With DFT (PBEsol), we obtain for a (11$\bar{2}$0)-oriented surface of HfNiSi$_{4}$ (R$\bar{3}$m, no. 166) (film 7.3 angstroms in thickness) a work function φ of 4.6 eV.